{"formula": "BiScSeTe₂", "case": "isolated sheet", "xc": "HSE06", "electron affinity [eV]": 4.41}
{"formula": "TiO2", "sg": "Pnma", "case": "(001) surface, 18.1 Å film", "xc": "PBE", "electron affinity [eV]": 4.08, "experimental value": "TiO2 (rutile, P42/mnm): electron affinity 4 eV (single crystal, derived from Au barrier height, assuming effective mass 9 m0, Au Schottky barrier)"}
{"formula": "barium selenite (BaSeO₃)", "sg": "P2₁/m", "case": "(010) facet, 8.5 Å thick film", "xc": "PBEsol", "electron affinity [eV]": 2.47}
{"formula": "γ-phosphorus(V) nitride(100) slab", "sg": "Imm2", "case": "3.9 Å thick film", "xc": "PBEsol", "electron affinity [eV]": 5.01}
{"formula": "ordered CdSe₀.₅Te₀.₅(100) slab", "sg": "P4/nmm", "case": "4.2 Å thick film", "xc": "WC", "electron affinity [eV]": 4.03}
{"formula": "W2S3Te", "sg": "Pmn21", "case": "sheet, 3 layers", "xc": "PBE+D3(BJ)", "remark": "doubtful", "electron affinity [eV]": 5.70}
{"formula": "In₂AlSbAs₂(112̄0) slab", "sg": "P3m1", "case": "6.6 Å thick film", "xc": "HSE06", "electron affinity [eV]": 4.37}
{"formula": "ordered Ge₀.₅Si₀.₅O₂(001) slab", "sg": "P2₁/c", "case": "4.7 Å thick film", "xc": "RPBE", "electron affinity [eV]": 5.60}
{"formula": "tetragonal AISe(110) slab", "case": "6.6 Å thick film", "xc": "PBE", "electron affinity [eV]": 4.31}
{"formula": "ordered Zr₀.₅Ti₀.₅O₂(100) slab", "sg": "Pmma", "case": "7.8 Å thick film", "xc": "HSE06", "electron affinity [eV]": 3.77}
{"formula": "Cs₂CaZnBr₆(110) slab", "sg": "Fm3̄m", "case": "15.7 Å thick film", "xc": "LDA", "electron affinity [eV]": 4.18}
{"formula": "Sn₃Se₄S₂", "case": "isolated sheet", "xc": "HSE03", "electron affinity [eV]": 5.05}